gallium nitride (GaN), Cu_Ga defect, charge-neutral, N↑ − N↓ = 2 | DFT (r2SCAN) (remark: rough, as its electronic state depends on the k-points) | Cu–N distance to the 2 nearest N neighbors 1.96 angstrom | Cu–N bond-stretching force constant (2 nearest N neighbours) 5.9 eV/Å² | distance from Cu to each of its 3rd to 4th closest N neighbors 2.00 angstrom | Cu–N stretching force constant for the 3rd to 4th nearest N atoms 3.8 eV/Å²